Computed values

GeAs2 [Pbam], sheet, 1 layer
functional: LDA
m_h* (harmonic average over directions): 0.704 m0

TiCoAl [Cmcm]
functional: MS-PBEl
average DOS within approximately ±0.2 eV of the Fermi level: 0.613 states/eV per atom

monoclinic Y2Pt8P [#8], neutral vacancy on the platinum sublattice (site 4 of 5), 33-atom simulation cell
functional: optB88-vdW
average DOS within approximately ±0.4 eV of the Fermi level: 0.476 states/eV per atom

monoclinic Co3Se4O10Cl2 [#12], indium on the cobalt site (site 1 of 2), 1/6 substitution
functional: r2SCAN
a-axis lattice constant: 7.301 Å
unit-cell parameter b: 14.09 Å
lattice parameter c: 5.875 Å
average bond length at the dopant site (4 nearest neighbors): 2.191 Å
volumetric strain based on volume per atom: 2.406 %

trigonal silicon telluride (Si2Te3) [#162], isolated sheet, 3-layer
functional: LDA (VWN)
average DOS within approximately ±0.2 eV of the Fermi level: 0.351 states/eV per atom

rhombohedral HgZn2S2Se [#160]
functional: DSH
computed largest energy gap near the Fermi level: 1.333 eV
computed HOMO-LUMO gap: 1.333 eV

CeSbTe, (001)-oriented film, thickness ≈ 9 Å, S substituted for the outermost Te
functional: HSE06
remark: doubtful
computed VBM–CBM gap: 0.36 eV

cubic antiperovskite Na3TeH, arsenic on the tellurium site, 1/8 substitution
functional: PBEsol
computed largest energy gap near the Fermi level: 2.065 eV
computed HOMO-LUMO gap: 0.000 eV

trigonal Sr2MgH6 [#164]
functional: HSE06
E_form: -0.48 eV per atom

tetragonal V3Mo2Al [#123]
functional: HSE06
volume: 14.2 Å3/atom

FeIr2Rh, (100) film, about 8 Å thick ({110} on the underlying tetragonal axes)
functional: HSE06
computed VBM–CBM gap: 0.00 eV

TaRhNiZn [I-4m2]
functional: PBEsol
elastic stiffness constant C13: 189.6 GPa
elastic stiffness constant C33: 337.1 GPa
elastic stiffness constant C44: 99.87 GPa
Hill-averaged Poisson ratio: 0.364